DFT results

When C7 Hf3 Nb3 Ta1 (space group Cm) is calculated with DFT-r2SCAN, the electronic density of states near the Fermi level (within about 0.4 eV) is 0.267 states/eV per atom.